Formula	Symmetry	Case	Theory	Remark	Surface energy γ [J m-2]	expt.
TaNbN2	Imm2	(100) surface, 7.3 Å film	r²SCAN	doubtful: it includes the strain energy of another functional's geometry	3.34	-
lautite (CuAsS)	Pnma, orthorhombic	(100)-oriented surface, 17.1 Å slab	PBE	-	0.33	-
(110)-oriented bcc tantalum metal surface	-	4.6 Å slab	PBE	doubtful: it includes the strain energy of another functional's geometry	2.39	Ta (bcc, Im-3m): mean surface energy = 2.8 J/m²
trigonal CuInSe2 (copper indium selenide)	P3m1, trigonal	(11-20)-oriented surface, 8.1 Å slab	PBEsol	-	0.32	-
orthorhombic SiO2 (silicon dioxide)	C222_1, orthorhombic	(110)-oriented surface, 4.4 Å slab	SCAN	doubtful: it includes the strain energy of another functional's geometry	0.69	SiO2 (amorphous): mean surface energy = 0.26 J/m² (siloxane (Si-O-Si) surface)
PdZnAl4	I422	(100) surface, 9.3 Å film	WC	doubtful: it includes the strain energy of another functional's geometry	1.30	-
monoclinic In2O3 (indium sesquioxide)	C2/c, monoclinic	(001)-oriented surface, 10.6 Å slab	r²SCAN	doubtful: it includes the strain energy of another functional's geometry	0.96	-
(010)-oriented α-Bi2Pd surface	C2/m, monoclinic	8.7 Å slab	PET-OMAD-S (machine-learned potential)	-	0.68	-
(110)-oriented tetragonal FeNiZnSn surface	P4mm, tetragonal	6.4 Å slab	WC	doubtful: it includes the strain energy of another functional's geometry	1.23	-
(11-20)-oriented rhombohedral GaAlO3 surface	R3c, rhombohedral	4.9 Å slab	PBE+D3(BJ)	doubtful: it includes the strain energy of another functional's geometry	1.97	-
(11-20)-oriented rhombohedral Al2CTe surface	R3m, rhombohedral	10.8 Å slab	LDA	doubtful: it includes the strain energy of another functional's geometry	0.60	-
(110)-oriented L10 NiCu surface	P4/mmm, tetragonal	7.0 Å slab	WC	-	2.50	-